First-principles data

At the PET-OMat-S (machine-learned potential) level, NaLi2BiI6 (R3) (+1.5% biaxial strain in the (0001) plane) shows a strain energy of 1.392 meV/atom and a direction-averaged in-plane stress σip (positive for tension) of 0.391 GPa. According to rSCAN, rock-salt GaN (Fm-3m) (+1% uniaxial strain along [001]) has a strain energy of 0.881 meV/atom and a uniaxial stress (+ tensile, − compressive) of 3.114 GPa. According to PET-OMAD-S (machine-learned potential), kesterite Cu₂ZnSnSe₄ (#82) (-3% uniaxial strain along [001], other dimensions held) has a strain energy of 5.335 meV/atom and a uniaxial stress (+ tensile, − compressive) of -2.552 GPa. At the PET-OMat-S (machine-learned potential) level, zinc-blende BeSe (F-43m) (-1.5% biaxial strain in the (001) plane) shows a strain energy of 3.587 meV/atom and a direction-averaged in-plane stress σip (positive for tension) of -2.216 GPa. At the MACE-MPA-0 (machine-learned potential) level, CuIn (#194) (-3% uniaxial strain along [1-100]) shows a strain energy of 1.388 meV/atom and a uniaxial stress (+ tensile, − compressive) of -0.818 GPa. According to PBEsol, wurtzite BeS (#186) (+1.5% biaxial strain in the (11-20) plane) has a strain energy of 3.972 meV/atom and a direction-averaged in-plane stress σip (positive for tension) of 3.199 GPa. At the r²SCAN level, BiO₂ (#15) (-2.4% uniaxial strain along [100], other dimensions held) shows a strain energy of 5.338 meV/atom and a uniaxial stress (+ tensile, − compressive) of -5.133 GPa. According to r²SCAN, SrAg₂S₂ (#141) (-2% uniaxial strain along [110]) has a strain energy of 1.054 meV/atom and a uniaxial stress (+ tensile, − compressive) of -0.708 GPa. According to r2SCAN-L, CaAg3Ga2 (Cmmm) (-2% biaxial strain in the (001) plane) (remark: doubtful) has a strain energy of 4.726 meV/atom. According to PBEsol, CaS3 (Aea2) (-0.75% biaxial strain in the (001) plane) has a strain energy of 0.550 meV/atom and a direction-averaged in-plane stress σip (positive for tension) of -0.556 GPa. According to PBEsol, Sr2MgSb2 (Cmc21) (-2.4% uniaxial strain along [001]) has a strain energy of 1.255 meV/atom and a uniaxial stress (+ tensile, − compressive) of -0.491 GPa. According to r²SCAN, Be₂C₃ (#58) (+1.2% uniaxial strain along [010]) has a strain energy of 0.770 meV/atom and a uniaxial stress (+ tensile, − compressive) of 2.485 GPa. At the r²SCAN level, CaB₂SiO₆ (#148) (-1% biaxial strain in the (11-20) plane) shows a strain energy of 1.880 meV/atom and a direction-averaged in-plane stress σip (positive for tension) of -3.246 GPa. According to PET-OMat-S (machine-learned potential), Ag3Sb (Pmmn) (+2.25% biaxial strain in the (010) plane, other dimensions held) has a strain energy of 8.865 meV/atom and a direction-averaged in-plane stress σip (positive for tension) of 2.986 GPa. At the LDA level, MgCN₂ (#166) (+2% biaxial strain in the (0001) plane) shows a strain energy of 4.738 meV/atom and a direction-averaged in-plane stress σip (positive for tension) of 3.443 GPa. According to PET-OMat-S (machine-learned potential), Sr₂CdAsSb (#36) (+1.5% biaxial strain in the (010) plane) has a strain energy of 3.223 meV/atom and a direction-averaged in-plane stress σip (positive for tension) of 1.033 GPa. At the PET-MAD-S 1.6 (machine-learned potential) level, NaLuS2 (R-3m) (-3% biaxial strain in the (0001) plane) shows a strain energy of 16.51 meV/atom and a direction-averaged in-plane stress σip (positive for tension) of -4.245 GPa. At the PET-MAD-S 1.6 (machine-learned potential) level, Al5P2As3 (I-4m2) (-2% biaxial strain in the (110) plane) shows a strain energy of 6.318 meV/atom and a direction-averaged in-plane stress σip (positive for tension) of -2.381 GPa. According to r2SCAN+SOC, Pt₅Au (#123) (-2.4% biaxial strain in the (001) plane) (remark: doubtful) has a strain energy of 13.74 meV/atom. According to mBEEF, ordered Mg₀.₂₅Cd₀.₇₅S (#160) (-4.5% biaxial strain in the (10-10) plane) has a strain energy of 29.38 meV/atom and a direction-averaged in-plane stress σip (positive for tension) of -3.962 GPa. According to vdW-DF3-opt2, NaGeSb (#186) (+1% biaxial strain in the (0001) plane) has a strain energy of 1.136 meV/atom and a direction-averaged in-plane stress σip (positive for tension) of 0.672 GPa. At the PBEsol level, ordered MgSn₀.₅Si₀.₅N₂ (#121) (-4.5% uniaxial strain along [100], other dimensions held) shows a strain energy of 16.43 meV/atom and a uniaxial stress (+ tensile, − compressive) of -9.725 GPa. At the MACE-MPA-0 (machine-learned potential) level, Ga₅AlN₆ (#65) (+1% biaxial strain in the (001) plane) shows a strain energy of 1.563 meV/atom and a direction-averaged in-plane stress σip (positive for tension) of 2.577 GPa. At the r²SCAN level, ordered Mg₀.₄Cd₀.₆Te (#119) (+2.4% uniaxial strain along [100]) shows a strain energy of 2.356 meV/atom and a uniaxial stress (+ tensile, − compressive) of 0.902 GPa.